Calculated properties

| Compound | Symmetry | System | Method | Remark | Result |
|---|---|---|---|---|---|
| GdCr2Si2 | I4/mmm | (100) slab, t_film = 3.8 Å | r2SCAN | doubtful | magnetic moment 3.20 μB per atom |
| Fe9ReGe8 | Cmmm | near configuration | r2SCAN | - | shortest distance between the two Re atoms 2.382 Å |
| P2WO8 | P-3m1 | 2D slab, 1L | HSEsol | - | computed smallest direct gap 2.876 eV |
| PtAu4Ag4 | I4/mmm | - | PBEsol | - | volume 16.6 Å³ per atom |
| Be2SiGePSbAs2 | P1 | - | r2SCAN | - | mean distance from Si to its 4 nearest neighbours 2.403 Å |
| MgNiP | P4/nmm | - | PBEsol | - | density of states within about 0.4 eV of the Fermi level 0.525 states/eV per atom |
| Zr3Rh2NiGa3 | P-62m | - | PET-OMat-S (machine-learned potential) | - | elastic constant C44 80.35 GPa; Poisson's ratio (Hill average) 0.325; longitudinal speed of sound in a polycrystal 5.110 km/s; transverse speed of sound in a polycrystal 2.605 km/s; elastic Debye temperature 339.6 K |
| BaBe2N2 | I4/mcm | (101) slab, t_film = 4.7 Å | r²SCAN+rVV10 | doubtful: it includes the strain energy of another functional's geometry | surface energy 0.98 J/m² |
| Nb4Fe2NiPtSn4 | I-4 | - | evGW@r²SCAN | - | computed band gap 0.31 eV |
| zirconium tritelluride | P21/m | 2D slab, thickness of 3 layers | LDA | doubtful | work function 5.02 eV |
| ZrPdSn | Pnma | (100) surface, 13.0 Å film | HSE06 | doubtful: it includes the strain energy of another functional's geometry | surface energy 1.58 J/m² |
| HfZrC | P3m1 | - | r2SCAN | - | lattice constant a 3.302 Å; lattice constant c 5.383 Å |